HISS+SOC run on Ta4Se3S5 (#8), ordered Cm structure with 50% unlike-atom pairs (remark: doubtful: it includes the strain energy of another functional's geometry) finished: energy relative to the Cm order with 58% unlike pairs = 1.072 meV/atom
OFR2 run on Nb4Se3S5 (#8), ordered Cm structure with 50% unlike-atom pairs (remark: doubtful: it includes the strain energy of another functional's geometry) finished: energy relative to the Cm order with 58% unlike pairs = 0.939 meV/atom